Simulation summary

Q: What does r2SCAN+rVV10 give for olivine-type GaYCaO₄ in Pnma?
A: The bulk modulus B_0 is 132 GPa.

Task: estimate the r2SCAN+rVV10 result for Mg5InAl9Te20 in P1.
Answer: bulk modulus B_0 32 GPa

Task: estimate the r2SCAN+rVV10 result for Al₇As₅Se₃ in Pmc2₁.
Answer: bulk modulus B_0 58 GPa

Q: What does DFT (r2SCAN) give for rutile IrO₂?
A: The bulk modulus B_0 is 299 GPa.